Computed values

At the r²SCAN level, CaLa2Zn3 [P4/mmm] shows a unit-cell parameter a of 3.736 angstrom, a c-axis lattice parameter of 11.14 angstrom, a crystal density of 5.491 g/cm3 and a mean nearest-neighbor separation of 3.224 angstrom. According to vdW-DF2, SrCaSn2Te2S2 [P2/m] has an average electron effective mass of 0.27 mₑ. At the GGA-PBEsol level, monoclinic Cd$_{3}$Mg$_{2}$O$_{6}$Zn [C2, no. 5] shows a cell volume per atom of 16.9 Å³ per atom. According to rev-vdW-DF2, cubic BS [Fm$\bar{3}$m, no. 225] has a ΔH$_{f}$ of 0.61 eV per atom. At the r²SCAN level, tetragonal Au$_{2}$GeHgTe$_{4}$ [I$\bar{4}$2m, no. 121] (-1% uniaxial deformation along [100]) shows a cell volume per atom of 31.6 Å³ per atom. At the GGA-PBEsol level, TiNi2 [Fd-3m] (+1.6% uniaxial strain along [001]) shows a cell volume per atom of 12.2 Å³ per atom. According to GGA-PBEsol, orthorhombic B$_{4}$HfNi$_{4}$Zr [Cmmm, no. 65] has a ΔH$_{f}$ of -0.70 eV per atom. At the GGA-PBEsol level, tetragonal AgBa$_{2}$ [I4/mmm, no. 139] (remark: without LO-TO splitting) shows a highest phonon wavenumber at q = 0 (without LO–TO splitting) of 93 1/cm.